Calculated properties

Task: estimate the HSE06 result for interstitial N in BN (space group F-43m) (net spin 2 μB at charge +1 and 1 μB at charge 0) (remark: such energies were too low in their lab check).
Answer: vertical emission energy if radiative (electron capture at charge +1) 3.32 eV, vertical photoionization energy (electron release from charge 0) 4.68 eV, vertical emission energy if radiative (hole capture at charge 0) 1.11 eV and vertical photoionization energy (hole release from charge +1) 2.47 eV

Task: estimate the rev-vdW-DF2 result for the surface reaction SiH4* → SiH3* + H* over Mo(110) in the presence of 1.7 adsorbed acac groups per nm² (1.75 nm² cell, acac: acetylacetonate) (remark: this method missed its lab check on clean surfaces' barriers; the layer rearranges into a higher form than its reference, and a lower one may exist; an adsorbed state may be short-lived; it may split as it lands; the search may have missed a lower arrangement of the layer; no saddle, as the path falls straight to the products; the top lies below the separated reactants or products).
Answer: energy of the proposed path's top above the adsorbed reactant -0.04 eV

Task: estimate the r2SCAN+rVV10 on rescaled rev-vdW-DF2 geometries result for substitutional S replacing one Si atom at a depth of 5.4 Å beneath the Si-terminated C49-TiSi2(021) surface (setting with a < c < b) (remark: the same calculation in rev-vdW-DF2 missed its lab check on pure metals; the real surface would probably be partly covered by its own adatoms).
Answer: substitution energy (S taken from gaseous H2S minus H2, Si returned to solid Si) 0.38 eV

Q: What does PBEsol + non-self-consistent spin-orbit coupling on rescaled r2SCAN geometries give for an isolated 3.11 nm thick (111) slab of Ir (iridium) (space group #225) (14-atomic-layer slab, ordered F adsorption on the top side at a coverage of 7.8 × 10¹⁴ atoms/cm², conduction along [1-21] at 300 K) (remark: not checked against measurements)?
A: The ballistic conductance per width (Fermi level shifted by -0.2 eV) is 57.0 G₀/nm, the ballistic conductance per width (Fermi level shifted by -0.1 eV) is 57.9 G₀/nm, the ballistic conductance per width (Fermi level shifted by +0.1 eV) is 56.8 G₀/nm and the ballistic conductance per width (Fermi level shifted by +0.2 eV) is 56.0 G₀/nm.

Q: What does r2SCAN+rVV10 with HSE06 band edges give for Pt on Ge's site in cristobalite-like GeSe2 (space group I-42d) (remark: a lower state may be missing)?
A: The zero phonon line (electron capture at charge 0) is 1.32 eV, the relaxation energy (electron capture at charge 0) is 0.20 eV, the mean phonon energy (electron capture at charge 0) is 23 meV, the lower bound on the Huang Rhys factor (electron capture at charge 0) is 8.7, the classical barrier to nonradiative capture (electron capture at charge 0) is 1.60 eV and the emission width at 300 K (electron capture at charge 0) is 0.25 eV.

Q: What does PBEsol on r2SCAN geometries give for vacancy-mediated migration of Au in NiSi2 (nickel disilicide) (space group #225) (replacing silicon, with a silicon-site vacancy as its partner) (remark: the same calculation in r2SCAN missed its lab check)?
A: The activation energy of diffusion at a fixed vacancy concentration is 1.58 eV.

Q: What does HSE06 ΔSCF on r2SCAN+rVV10 geometries give for an O atom (in C5H7O2; bonded to C, and to Al of the surface; accepting an H bond from O; one of 2 alike) of reacted acetylacetone (enol) (split into C5H7O2 (on Al) and H (on O)) on bare α-Al2O3 (1-102) substrate (adsorbate coverage of 0.82 per nm²) (remark: other products may be lower)?
A: The core-level O 1s binding energy (from the vacuum level of the adsorbate-free surface, calibrated to one measured line) is 536.91 eV and the core-level O 1s binding-energy shift (relative to the substrate's own line) is 1.00 eV.

Task: estimate the HSE06 ΔSCF on r2SCAN+rVV10 geometries result for a C atom (bonded to H and 2 C; one of 5 alike) of intact adsorbed aniline on bare (101) surface of anatase TiO2 (adsorbate coverage of 0.86 per nm²).
Answer: core-level C 1s binding energy (from the vacuum level of the adsorbate-free surface, calibrated to one measured line) 290.12 eV

Task: estimate the transition-state theory on r2SCAN+rVV10 result for a stepped Au(100) surface with a single Hf adatom at a close-packed step (remark: this method missed its lab check on barriers; the adatom is metastable, as it's lower once it enters or rearranges the surface; the prefactor is assumed, and may be tenfold off).
Answer: rate per path of hopping along the step's foot (25 °C) 4.2e+07 s⁻¹, rate per path of hopping along the step's foot (100 °C) 5.7e+08 s⁻¹, rate per path of hopping along the step's foot (250 °C) 1.2e+10 s⁻¹ and rate per path of hopping along the step's foot (400 °C) 7.2e+10 s⁻¹

Q: What does CCSD(T) with measured sublimation enthalpies give for the reaction Ni(Me-amd)2(g) + 8 N2O(g) → Ni(s) + 4 CO2(g) + 4 HCN(g) + 7 H2(g) + 8 N2(g) (Me-amd: N,N'-dimethylacetamidinate)?
A: The reaction enthalpy at 298 K is -19.17 eV.

Task: estimate the r2SCAN+rVV10 result for ClF3 adsorbed on bare hexagonal La2O3(0001) (coverage 0.83 per nm², intact) (remark: not checked against measurements; at best metastable, as a reacted form is lower in r2SCAN+rVV10).
Answer: adsorption energy (negative if bound) -1.98 eV

Task: estimate the HSE06 result for a complex of a Nb substitutional on Hf and an In substitutional on Hf in monoclinic hafnium(IV) oxide (charge +1, spin 1/2, about C1 symmetry, nucleus: In with 7 O at 2.09 to 2.34 Å, part of the defect, 2.21 Å from the atom with the most spin).
Answer: quadrupole coupling eQVzz/h of ¹¹⁵In 109 MHz, field-gradient asymmetry η 0.69, net spin on the atom (in its Voronoi cell) -0.004 electrons, net s spin on the atom (in its PAW sphere) -0.003 electrons and net p spin on the atom (in its PAW sphere) -0.005 electrons

Task: estimate the r²SCAN result for diffusion of the pair of substitutional As and a vacancy on Si sites along the (211) twin boundary in C11b MoSi2 (remark: not checked against measurements).
Answer: migration barrier (along [1-20]) 1.50 eV, migration barrier (along [21-5]) 1.50 eV and migration barrier in the easiest direction minus the bulk's 0.59 eV

Q: What does rev-vdW-DF2 give for the band of the Ru-C stretch of CH bonded to two C and Ru (mixed with the skeletal bend at CH bonded to two C and Ru; one mode per cell) at the reacting site after the step Ru(chd)(CO)3 → Ru(chd)(CO)2* + CO (chd = 1,3-cyclohexadiene) on hydroxylated (101) face of α-cristobalite SiO2 with 4.9 OH nm⁻² present as single silanols (cell area 1.6 nm²) (remark: such values missed their lab check in r2SCAN+rVV10; the product may have lower forms; less sure, as it couples to atoms that were held)?
A: The harmonic wavenumber is 426 cm-1.

Task: estimate the r²SCAN result for a W substitutional on La in rhombohedral lanthanum aluminium oxide (space group #167) (remark: this charge state isn't settled).
Answer: distance from the W atom to its nearest neighbour, O (charge -1) 2.11 Å, displacement of the W atom from the lattice site (charge -1) 0.94 Å, distance from the W atom to its nearest neighbour, O (charge -2) 2.20 Å and displacement of the W atom from the lattice site (charge -2) 0.82 Å

Q: What does r2SCAN with semicore states give for an In atom (bonded to 6 O at 2.12 to 2.26 Å) in amorphous In-Ga oxide (In:Ga = 1:5) (defect-free, quenched sample 7) (remark: such values missed their lab check, which had only other elements; a learned potential made the glass)?
A: The quadrupole coupling C_Q of ¹¹⁵In is -134 MHz.

Q: What does r2SCAN with semicore states give for an In atom (bonded to 6 O at 2.13 to 2.33 Å) in a-InZnO (In:Zn = 5:1) (pristine, quenched model 4) (remark: such values missed their lab check, which had only other elements; a learned potential made the glass)?
A: The quadrupole coupling C_Q of ¹¹⁵In is 151 MHz.

Q: What does r²SCAN give for an O vacancy near the interface of Al-doped HfO2/SiO2 on Si(001) (0.8 Å into the amorphous SiO2 from interface 2, the first interface of SiO2 with HfO2, total charge 0, reaction: Si-Si + H2O → Si-OH + H-Si) (remark: one path at one site in one model; an end point may not be fully relaxed; only H's modes are counted, with one too many at the saddle; not checked against measurements)?
A: The zero-point correction to the forward barrier (with hydrogen) is -0.137 eV, the zero-point correction to the forward barrier (with deuterium) is -0.097 eV, the zero-point correction to the reverse barrier (with hydrogen) is -0.058 eV, the zero-point correction to the reverse barrier (with deuterium) is -0.041 eV, the zero-point correction to the reaction energy (with hydrogen) is -0.078 eV and the zero-point correction to the reaction energy (with deuterium) is -0.056 eV.

Task: estimate the r2SCAN on r2SCAN+rVV10 geometries result for a surface O atom (bonded to Zn, and to Si of the adsorbate; accepting an H bond from O; 0.6 Å above the adsorbate-free surface's top heavy atom) beside reacted trisilylamine (split into H8NSi3 (on O and Zn) and H (on Zn)) on hydroxyl-terminated wurtzite ZnO(0001) with bridging OH at a surface density of 5.6 nm⁻² (adsorbate coverage of 0.92 per nm²) (remark: the slab has an unscreened polarization field; other products may be lower).
Answer: Bader charge of O (ground state) -1.51 e and Bader charge of O (with the core hole, counting its charge) -0.88 e

Task: estimate the TASK on r2SCAN geometries result for GaAlAs2:Te (P-4m2, 6.25% of As sites, [Te] = 1.4×10²¹ cm⁻³) (ordered alloy, periodically repeated neutral dopants, lattice constants fixed at the undoped r2SCAN values, no SOC) (remark: not checked against measurements).
Answer: number of free electrons per dopant 1

Task: estimate the r2SCAN+rVV10//rev-vdW-DF2 result for the reaction TaCp(CO)2* → Ta(CO)2* + (Cp)* on N-terminated ε-TaN(10-11) (remark: the same calculation in rev-vdW-DF2 missed its lab check; a pose with a barely broken bond is lower; a much lower path may exist).
Answer: activation barrier from the adsorbed reactant 1.18 eV

Task: estimate the r2SCAN ΔSCF on r2SCAN+rVV10 geometries result for an O atom (bonded to C, and to Zr of the surface; O-C 1.16 Å, O-surface Zr 2.49 Å; one of 2 alike) of intact adsorbed dicobalt hexacarbonyl tert-butylacetylene on clean (-111)-oriented monoclinic ZrO2 surface (adsorbate coverage of 0.75 per nm²) (remark: not checked against measurements; at best metastable, as a reacted form is lower).
Answer: initial-state part of the O 1s shift (relative to O bonded to C in gaseous CCTBA) -0.03 eV

Task: estimate the PBE0-D3(BJ)/SMD//B3LYP-D4 result for H3O⁺-assisted hydrolysis of Ti(OH)3–OTi(OH)3 (a cluster mimicking TiO2) at the Ti–O bond in water (4 more waters included explicitly, 1 mol dm⁻³ etchant, proceeds by hydrolysis) (remark: this method missed its lab check; the change with temperature is unreliable; the metal has fewer neighbors than in many solids, so may react far more easily than its film; the metal may hold too few waters; ωB97M-V's barriers on metals are below measured ones; forms with a further bridge, which can be much lower, were left out).
Answer: log10 of the Eyring rate per bond in s⁻¹ (80 °C, 1 mol/L of etchant) 4.4 and log10 of the Eyring rate per bond in s⁻¹ (160 °C, 1 mol/L of etchant) 4.6

Q: What does r²SCAN give for an O atom (bonded to 1 In and 2 Zn; 2.91 Å from the defect) at two interstitial H from a split H2 (charge 0; as one H on metal and a hydroxyl; the metals nearest to either H are Zn at 1.6 Å, Zn at 2.4 Å, Zn at 2.5 Å, In at 2.6 Å and In at 2.7 Å) in a-InZnO (In:Zn = 1:5) (remark: such values missed their lab check; a learned potential made the glass; includes a lasting rearrangement of the glass)?
A: The quadrupole coupling C_Q of ¹⁷O is 4.82 MHz and the field-gradient asymmetry η is 0.44.